First-principles data

PBEsol on HSE06 geometries run on AlN (aluminum nitride), Ca–Zr complex (Ca_Al–Zr_Al), charge +1, spin 1/2, about C1 symmetry, nucleus: Al with 4 N at 1.85 to 1.90 Å, 1.9 Å from the atom with the most spin, the lower in isotropic coupling's size of 2 such finished: quadrupole coupling eQVzz/h of ²⁷Al = 4.61 MHz, net spin on the atom (in its Voronoi cell) = -0.002 electrons
r2SCAN+rVV10 on r2SCAN geometries run on Cl-modified Ge(100) (12.5 Cl atoms/nm² added to the clean p(2×2) buckled-dimer surface), recoil ejection of Cl from the surface, outermost Cl atom with 1 Cl-Ge bond to the surface, recoil along the outward surface normal, 1.28 nm² cell, 0 K (remark: the same calculation in r2SCAN missed its lab check on differences between elements' cohesive energies) finished: frozen-atom removal energy (to take neutral Cl far away with every atom frozen) = 3.67 eV
CCSD(T)//ωB97X-D3(BJ) run on gaseous GeH(OMe)3, name: trimethoxygermane (remark: not checked against measurements; the ion is at best metastable) finished: adiabatic electron affinity = -0.38 eV, anion vertical detachment energy = 1.79 eV
r2SCAN ΔSCF on r2SCAN+rVV10 geometries run on clean Ta(110), C atom (bonded to 3 H and Si; one of 5 alike) of intact adsorbed SiMe3(NHSiMe3), at a coverage of 0.81/nm² (remark: not checked against measurements) finished: initial-state part of the C 1s shift (relative to C bonded to 3 H and Si in gaseous SiMe3(NHSiMe3), after adding the adsorbate-free surface's work function) = 1.87 eV
DD-PBE0 on HSE06 geometries run on GaAs (gallium arsenide), Ga–Si complex (Ga_As–Si_As), charge +1, spin 1, about Cs symmetry, nucleus: Ga with 3 Ga at 2.55 to 2.59 Å, part of the defect and with the most spin (remark: the ground state is unsure; the isotropic part lacks core polarization) finished: isotropic ⁶⁹Ga hyperfine coupling a = -97.3 MHz, axial ⁶⁹Ga hyperfine coupling b (A∥ = a + 2b) = -35.8 MHz
HSE06 on r2SCAN geometries run on amorphous multicomponent oxide with In, Ga and Zn cations in a mole ratio of 2:1:3, Zn atom (neighbours O at 1.92, 1.92 and 2.03 Å; H at 1.70 Å; nearest metal Ga at 2.96 Å; 1.7 Å from the defect) at an O vacancy holding one H (charge -1; as H on metal; the missing O was bonded to 2 In and 2 Zn; nearest metals Zn at 1.8 Å, Zn at 1.9 Å, In at 2.4 Å, In at 3.1 Å and Zn at 3.5 Å) (remark: such values missed their lab check; a learned potential made the glass; the structure isn't a minimum in HSE06; it may ionize in a larger cell; metals trap two of the electrons, and in HSE06 such forms are almost never as stable as charge +1) finished: quadrupole coupling C_Q of ⁶⁷Zn = 23.3 MHz, field-gradient asymmetry η = 0.63
DFT-HSE06 run on 4H-silicon carbide, Si–vacancy complex (Si_C–V_C), charge-state-specific ground-state geometry (remark: not checked against measurements) finished: relaxation volume (charge +1, Fermi level at the valence band top) = 13.0 Å³, relaxation volume (charge +1, Fermi level at the conduction band bottom) = 13.3 Å³, slope of the formation energy with tensile biaxial strain in the (001) plane (charge +1, Fermi level at the valence band top) = -312 meV/%, slope of the formation energy with tensile strain under uniaxial stress along [100] (charge +1, Fermi level at the valence band top, minimum over orientations) = -198 meV/%, slope of the formation energy with tensile strain under uniaxial stress along [100] (charge +1, Fermi level at the valence band top, maximum over orientations) = -11 meV/%
r2SCAN+rVV10 with PBEsol's Born charges and ε∞ run on anatase TiO2 supercell of 16 formula units with 1 Zn substituting for Ti and 2 F for O, most stable of the configurations tested, unstressed P-4m2 structure, axes as in ideal anatase with a ≤ b, single-domain constant-strain values at 0 K (remark: this method missed its lab check) finished: permittivity between fields of ±1 MV/cm (along b) = 53.2, polarization induced by 1 MV/cm (along b) = 4.62 μC/cm², energy density stored at 1 MV/cm (along b) = 2.31 J/cm³
RPBE run on substitutional Mn on the Ru sublattice at the Σ9 (221)/[1-10] STGB in CsCl-type RuAl, one segregated atom for every 0.80 nm² of boundary (remark: not checked against measurements; the fracture surfaces are metastable) finished: Rice-Wang change in the work of separation per solute atom (negative if embrittling) (solute at its most stable site on either fracture surface) = -0.83 eV
HSE06 on r2SCAN geometries run on amorphous In-Ga-Zn oxide (In:Ga:Zn = 2:3:1), O atom (bonded to 3 Ga at 1.92 to 1.95 Å), defect-free, quenched sample 6 (remark: such values missed their lab check; a learned potential made the glass) finished: quadrupole coupling C_Q of ¹⁷O = 5.39 MHz
DFT-PBEsol run on otherwise clean Si0.25Ge0.75(001)-2×1, band of the bend of SiH bonded to three Ge (2 modes per cell) at the reacting site before the step H* + H* → H2(g) (at neighbouring atoms of two dimers in one row (Si-H and Si-H)), in-plane cell area of 2.5 nm² (remark: not checked against measurements; rough, from few k-points) finished: infrared intensity (per cell, summed over both in-plane directions) = 380 km/mol
r2SCAN+rVV10 run on bare Al(111), band of the Mo-F stretch of F bonded to Al and Mo (mixed with the Al-F stretch of F bonded to Al and Mo; the highest in wavenumber of 3 such; one mode per cell) at the reacting site after the step MoF6 → MoF5* + F*, 1.1 nm² cell (remark: the product may have lower forms) finished: mean length of the stretching bonds = 2.069 Å, Cartesian force constant between the bond's two atoms (along the bond) = 9.1 eV/Å²
DD-PBE0 on HSE06 geometries run on alpha-alumina, Hf–Mg complex (Hf_Al–Mg_Al), charge +1, spin 1/2, about C1 symmetry, nucleus: O with 4 Al at 1.89 to 2.07 Å, 2.37 Å from the atom with the most spin finished: isotropic ¹⁷O hyperfine coupling a = -41.7 MHz, axial ¹⁷O hyperfine coupling b (A∥ = a + 2b) = -47.2 MHz, quadrupole coupling eQVzz/h of ¹⁷O = -3.20 MHz, net spin on the atom (in its Voronoi cell) = 0.277 electrons
DFT-r2SCAN run on an O vacancy near the interface of amorphous Al2O3 on bixbyite In2O3(001), 3.1 Å into the amorphous Al2O3 from interface 2, at a site bonded to 3 Al (remark: one site in one model; not converged with the cell's size; a lower structure may be missing; the same calculation in HSE06 missed its lab check) finished: effective correlation energy U (charge +1) = -1.19 eV
r2SCAN+rVV10 run on a shorted capacitor of polar (Pca21) Hf0.5Zr0.5O2 (001) between Mo(110) electrodes, 8 cation planes thick, ordered alloy, bcc Mo strained to fit the film, abrupt single-domain model, polarization counted from cubic fluorite, with Ti in place of the metal of the electrode's first plane at its top interface, polarized away from the top interface (remark: not checked against measurements) finished: out-of-plane electric field in the film (negative if it opposes the polarization) = 3.2 MV/cm
transition-state theory on PBEsol run on single O adatom on 1L-MoSe2 (remark: the same calculation in r2SCAN+rVV10 missed its lab check on barriers; the prefactor is assumed, and may be tenfold off) finished: rate per path of hopping in the easiest direction (25 °C) = 4.5e-18 s⁻¹, rate per path of hopping in the easiest direction (100 °C) = 6.4e-12 s⁻¹, rate per path of hopping in the easiest direction (250 °C) = 7.3e-05 s⁻¹, rate per path of hopping in the easiest direction (400 °C) = 0.63 s⁻¹
r2SCAN+rVV10 run on α-cristobalite SiO2(101) with 4.9 single silanols per nm², band of the bend of CH bonded to two C and Hf (mixed with the Si-O stretch of OH bonded to Si; the 4th highest in wavenumber of 5 such; 5 modes per cell) at the reacting site after the step O-Hf(C5H5)2Cl* + H2O → O-Hf(C5H5)2(OH)* + HCl (earlier: HfCp2Cl2 binds at O-H and loses Cl as HCl), 1.6 nm² cell (remark: such values missed their lab check in r2SCAN+rVV10; the product may have lower forms) finished: harmonic wavenumber of the band's lowest mode = 917 cm-1, harmonic wavenumber of the band's highest mode = 946 cm-1
HSE06 on r2SCAN geometries run on amorphous InGaZnO4 of low density (4.75 g/cm³), O atom (bonded to 2 In and 1 Ga; to 2 In, 1 Ga and 1 Zn without the defect; 2.77 Å from the defect) at an O vacancy holding one H (charge -1; as H on metal; the missing O was bonded to 2 In, 1 Ga and 1 Zn; nearest metals In at 1.7 Å, Ga at 2.0 Å, In at 2.4 Å, Zn at 2.7 Å and Zn at 3.4 Å) (remark: such values missed their lab check; a learned potential made the glass; it may ionize in a larger cell; metals trap two of the electrons, and in HSE06 such forms are almost never as stable as charge +1) finished: quadrupole coupling C_Q of ¹⁷O = 3.61 MHz
PBEsol ΔSCF on r2SCAN+rVV10 geometries run on clean Ru(0001), C atom (bonded to H and 2 C, and to 2 Ru of the surface) of intact adsorbed (benzene)(1,3-cyclohexadiene)ruthenium, at a coverage of 0.99/nm² (remark: not checked against measurements; partly dissociated, with a bond stretched by over 18%) finished: core-level C 1s binding-energy shift (relative to C bonded to H, 2 C and Ru in gaseous Ru(C6H6)(chd), a mean over 6 such atoms, after adding the adsorbate-free surface's work function) = -0.57 eV
DD-RSH-CAM run on alpha-SnO (P4/nmm), interstitial B (remark: a lower state may be missing; a charge may not be stable; a further charge may be stable; this method missed its lab check) finished: highest stable charge = 1 e
transition-state theory on r2SCAN+rVV10 run on otherwise clean InAs(110), reaction AsH2C(CH3)3(g) + CH3* → AsHC(CH3)3* + CH4(g) (exchange with a surface group; the molecule's H atom bonds to the surface group's C atom, and the rest of the molecule stays on the surface) at a surface In atom, a neighbouring As bears H, 1.57 nm² cell (remark: not checked against measurements) finished: log10 of the rate constant of crossing the barrier in s⁻¹ (from the adsorbed state, 400 °C) = 4.9, log10 of the rate constant of crossing the barrier in s⁻¹ (from the adsorbed state, 550 °C) = 6.2, log10 of the rate constant of crossing the barrier in s⁻¹ (from the adsorbed state, 700 °C) = 7.2
DFT-PBEsol run on B3-type AlN with cation-site occupancies of 4.17% Be and 4.17% Ge, 0 GPa, Al44Be2Ge2N48 quasirandom supercell, single configuration (remark: the same calculation in HSE06 missed its lab check) finished: theoretical band gap (counting any defect levels) = 2.7 eV
ωB97X-D3(BJ) run on product complex for the gas-phase ligand-exchange reaction Al(C2H5)2Cl + Zn(C2H5)2 → Al(C2H5)3 + Zn(C2H5)Cl, singlet spin state finished: entropy at 298 K and 1 bar relative to the separated reactants = -186.7 J/(mol K), total Hirshfeld charge on the first reactant's atoms = -0.17 e
DFT-r2SCAN run on ZnO (zinc oxide), Mg–Si complex (Mg_Zn–Si_Zn), charge +2, Cs symmetry, atom: the defect's Si, with 4 O as neighbours (remark: further local modes may be missing) finished: single-atom (Einstein) wavenumber (stiffest axis, with all other atoms held) = 620 cm-1, single-atom (Einstein) wavenumber (middle axis, with all other atoms held) = 620 cm-1, single-atom (Einstein) wavenumber (softest axis, with all other atoms held) = 609 cm-1